Computed values

According to GGA-PBEsol, a single Pt adatom at a type-A step edge (square microfacet) of Ti(0001) has a distance to the nearest Ti atom (at the step's foot) of 2.49 Å and a magnitude of its Hirshfeld spin moment (at the step's foot) of 0.00 μB.